## reaction of Ti(OH)2F2 with H2O to form Ti(OH)3F and HF in the gas phase
CCSD(T)//ωB97X-D3(BJ) results
remark: the same calculation in ωB97M-V missed its lab check on activation energies; the saddle lies below the separated products; its basis overbinds saddles with such heavy atoms, so the barrier is probably too low
activation enthalpy at 298 K relative to the separated reactants on the singlet surface: 25.9 kJ mol⁻¹

## gas-phase reaction AlH(CH3)2 + (CH3)3CNH2 → AlH((CH3)3CNH)(CH3) + CH4
PBE0-D3(BJ)//ωB97X-D3(BJ) results
remark: the same calculation in ωB97M-V missed its lab check on activation energies
activation enthalpy at 298 K relative to the separated reactants on the singlet surface: -1.6 kJ mol⁻¹

## gas-phase protonolysis of the In–Cp bond in CpIn by HI, giving InI + CpH
PW6B95-D3(BJ)//ωB97X-D3(BJ) results
remark: the same calculation in ωB97M-V missed its lab check on activation energies
activation enthalpy at 298 K relative to the separated reactants on the singlet surface: 30.4 kJ mol⁻¹

## protolysis reaction WBr5(g) + HN(CH3)2(g) → W(N(CH3)2)Br4(g) + HBr(g)
PW6B95-D3(BJ)//ωB97X-D3(BJ) results
remark: the same calculation in ωB97M-V missed its lab check on activation energies; strong spin-orbit coupling is left out
ΔH‡ (298 K, doublet path, vs. separated reactants): 20.6 kJ mol⁻¹

## reaction of B(CH3)2(NH2) with NH3 to form B(CH3)(NH2)2 and CH4 in the gas phase
ωB97M-V//ωB97X-D3(BJ) results
remark: this method missed its lab check on activation energies
activation enthalpy at 298 K relative to the separated reactants on the singlet surface: 166.8 kJ mol⁻¹

## gas-phase MeCp protonolysis MeCpPtMe3 + HBr → Pt(CH3)3Br + MeCpH, MeCpH: 1-methylcyclopentadiene
r2SCAN-D4//ωB97X-D3(BJ) results
remark: the same calculation in ωB97M-V missed its lab check on activation energies
activation enthalpy at 298 K relative to the separated reactants on the singlet surface: 45.7 kJ mol⁻¹

## the gas-phase protolysis Rh(cod)Cp + PH3 → Rh(PH2)(cod) + CpH, cod: 1,5-cyclooctadiene
ωB97M-V//ωB97X-D3(BJ) results
remark: this method missed its lab check on activation energies; the saddle lies below the separated products
activation enthalpy at 298 K relative to the separated reactants on the singlet surface: 125.6 kJ mol⁻¹

## the gas-phase abstraction Ti(CH3)2Cp2 + CH3 → Ti(CH2)(CH3)Cp2 + CH4
PBE0-D3(BJ)//ωB97X-D3(BJ) results
remark: the same calculation in ωB97M-V missed its lab check on activation energies
ΔH‡ (298 K, doublet path, vs. separated reactants): 24.9 kJ mol⁻¹

## the gas-phase reaction Hf(CH3)2Cp2 + HOSiH2OSiH2OH → Hf(OSiH2OSiH2OH)(CH3)Cp2 + CH4, path: direct proton transfer from the second OH; second reactant: a molecular model of a pair of neighbouring silanols; surface modeled: silica
PBE0-D3(BJ)//ωB97X-D3(BJ) results
remark: not checked against measurements
activation enthalpy at 298 K relative to the separated reactants on the singlet surface: 1.9 kJ mol⁻¹

## bimolecular gas-phase abstraction step H + IrH(PF3)4 → Ir(PF3)4 + H2
PW6B95-D3(BJ)//ωB97X-D3(BJ) results
remark: the same calculation in ωB97M-V missed its lab check on activation energies; strong spin-orbit coupling is left out
ΔH‡ (298 K, doublet path, vs. separated reactants): -2.3 kJ mol⁻¹

## gas-phase abstraction Ru(cymene)(chd) + CH3 → Ru(cyclo[CH2CHCHCHCHCH])(cymene) + CH4, chd: 1,3-cyclohexadiene, cymene: p-cymene
r2SCAN-D4//ωB97X-D3(BJ) results
remark: the same calculation in ωB97M-V missed its lab check on activation energies
ΔH‡ (298 K, doublet path, vs. separated reactants): 16.3 kJ mol⁻¹

## the gas-phase abstraction Rh(Me-amd)(CO)2 + Cl → Rh(CH3NC(CH3)NCH2)(CO)2 + HCl, Me-amd: N,N'-dimethylacetamidinate
ωB97M-V//ωB97X-D3(BJ) results
remark: this method missed its lab check on activation energies
ΔH‡ (298 K, doublet path, vs. separated reactants): -58.4 kJ mol⁻¹

## the gas-phase protolysis WH2Cp2 + CH3CH2OH → WH(CH3CH2O)Cp2 + H2
ωB97M-V//ωB97X-D3(BJ) results
remark: this method missed its lab check on activation energies
activation enthalpy at 298 K relative to the separated reactants on the singlet surface: 227.7 kJ mol⁻¹

## reaction of MoClF5 with HCl to form MoCl2F4 and HF in the gas phase
CCSD(T)//ωB97X-D3(BJ) results
remark: the same calculation in ωB97M-V missed its lab check on activation energies; its basis overbinds saddles with such heavy atoms, so the barrier is probably too low
activation enthalpy at 298 K relative to the separated reactants on the singlet surface: 91.4 kJ mol⁻¹

## the gas-phase oxygen transfer IrCl3 + N2O → IrOCl3 + N2
ωB97M-V//ωB97X-D3(BJ) results
remark: this method missed its lab check on activation energies; strong spin-orbit coupling is left out; a far lower saddle may exist
transition-state enthalpy relative to the separated reactants at 298 K for the triplet pathway: 49.5 kJ mol⁻¹

## reaction of Hf(NH2)Cl3 with NH3 to form Hf(NH2)2Cl2 and HCl in the gas phase
r2SCAN-D4//ωB97X-D3(BJ) results
remark: the same calculation in ωB97M-V missed its lab check on activation energies; the saddle lies below the separated products
activation enthalpy at 298 K relative to the separated reactants on the singlet surface: 78.2 kJ mol⁻¹

## gas-phase abstraction from AlH(CH3)2 by CF3 to form AlH(CH2)(CH3) and CHF3
r2SCAN-D4//ωB97X-D3(BJ) results
remark: the same calculation in ωB97M-V missed its lab check on activation energies
ΔH‡ (298 K, doublet path, vs. separated reactants): 14.5 kJ mol⁻¹

## oxidative addition of GeH4 to Pt(CH3)2(cod) in the gas phase, giving PtH(GeH3)(CH3)2(cod), cod: 1,5-cyclooctadiene
PBE0-D3(BJ)//ωB97X-D3(BJ) results
remark: the same calculation in ωB97M-V missed its lab check on activation energies
activation enthalpy at 298 K relative to the separated reactants on the singlet surface: 52.6 kJ mol⁻¹

## gas-phase reaction MoCp2 + SiH(OSiH3)3 → MoH(Si(OSiH3)3)Cp2, second reactant: a molecular model of a hydride; surface modeled: silica
r2SCAN-D4//ωB97X-D3(BJ) results
remark: not checked against measurements
transition-state enthalpy relative to the separated reactants at 298 K for the triplet pathway: 11.7 kJ mol⁻¹

## reaction of IrH(PF3)4 with HCl to form IrCl(PF3)4 and H2 in the gas phase
r2SCAN-D4//ωB97X-D3(BJ) results
remark: the same calculation in ωB97M-V missed its lab check on activation energies; a lower saddle may exist
activation enthalpy at 298 K relative to the separated reactants on the singlet surface: 177.1 kJ mol⁻¹

## protolysis reaction In(CH3)3(g) + HN(CH3)2(g) → In(N(CH3)2)(CH3)2(g) + CH4(g)
ωB97M-V//ωB97X-D3(BJ) results
remark: this method missed its lab check on activation energies
activation enthalpy at 298 K relative to the separated reactants on the singlet surface: 59.8 kJ mol⁻¹

## gas-phase ligand exchange between ZrH2Cl2 and SiH4 to form ZrH3Cl and SiH3Cl
PBE0-D3(BJ)//ωB97X-D3(BJ) results
remark: not checked against measurements; the saddle lies below the separated products
activation enthalpy at 298 K relative to the separated reactants on the singlet surface: 86.6 kJ mol⁻¹

## gas-phase insertion Pt(MeCp)(CH3)3 + SiF2 → Pt(SiF2CH3)(MeCp)(CH3)2
ωB97M-V//ωB97X-D3(BJ) results
remark: this method missed its lab check on activation energies; a far lower saddle may exist
activation enthalpy at 298 K relative to the separated reactants on the singlet surface: 118.7 kJ mol⁻¹

## reaction of MoO2Cl2 with CH3CH2OH to form MoO2(CH3CH2O)Cl and HCl in the gas phase
CCSD(T)//ωB97X-D3(BJ) results
remark: the same calculation in ωB97M-V missed its lab check on activation energies; its basis overbinds saddles with such heavy atoms, so the barrier is probably too low
activation enthalpy at 298 K relative to the separated reactants on the singlet surface: 19.1 kJ mol⁻¹

## gas-phase ligand exchange between TaH2F3 and SiH4 to form TaH3F2 and SiH3F
PBE0-D3(BJ)//ωB97X-D3(BJ) results
remark: not checked against measurements
activation enthalpy at 298 K relative to the separated reactants on the singlet surface: 53.8 kJ mol⁻¹

## the gas-phase oxidative addition Cu(acac) + Si2H6 → Cu(SiH3)2(acac), acac: acetylacetonate
r2SCAN-D4//ωB97X-D3(BJ) results
remark: the same calculation in ωB97M-V missed its lab check on activation energies
activation enthalpy at 298 K relative to the separated reactants on the singlet surface: -116.7 kJ mol⁻¹

## gas-phase abstraction Ni(tmeda)Cl2 + OH → Ni(CH3N(CH2)CH2CH2N(CH3)CH3)Cl2 + H2O, tmeda: tetramethylethylenediamine
PW6B95-D3(BJ)//ωB97X-D3(BJ) (ωB97X-V for some structures) results
remark: the same calculation in ωB97M-V missed its lab check on activation energies; spin-contaminated
ΔH‡ (298 K, doublet path, vs. separated reactants): 3.1 kJ mol⁻¹

## gas-phase ligand exchange between GeH(CH3)3 and Al(CH3)3 to form Ge(CH3)4 and AlH(CH3)2
PW6B95-D3(BJ)//ωB97X-D3(BJ) results
remark: not checked against measurements
activation enthalpy at 298 K relative to the separated reactants on the singlet surface: 87.8 kJ mol⁻¹

## formation of Rh(CH2CHCH2)(NH2)2(CO) from Rh(CH2CHCH2)(CO) and N2H4 by gas-phase oxidative addition
PBE0-D3(BJ)//ωB97X-D3(BJ) results
remark: the same calculation in ωB97M-V missed its lab check on activation energies; spin-contaminated
activation enthalpy at 298 K relative to the separated reactants on the singlet surface: 60.1 kJ mol⁻¹

## gas-phase ligand exchange NiH(tmeda)Cl + SiH4 → NiH2(tmeda) + SiH3Cl, tmeda: tetramethylethylenediamine
r2SCAN-D4//ωB97X-D3(BJ) results
remark: not checked against measurements; a ground state's spin is unsure
activation enthalpy at 298 K relative to the separated reactants on the singlet surface: 46.3 kJ mol⁻¹

## the gas-phase protolysis Rh(CH3O)F5 + CH3OH → Rh(CH3O)2F4 + HF
PBE0-D3(BJ)//ωB97X-D3(BJ) results
remark: the same calculation in ωB97M-V missed its lab check on activation energies; spin-contaminated; a ground state's spin is unsure
ΔH‡ (298 K, doublet path, vs. separated reactants): 64.3 kJ mol⁻¹

## reaction of TiCl3F with HF to form TiCl2F2 and HCl in the gas phase
ωB97M-V//ωB97X-D3(BJ) results
remark: this method missed its lab check on activation energies
activation enthalpy at 298 K relative to the separated reactants on the singlet surface: 25.9 kJ mol⁻¹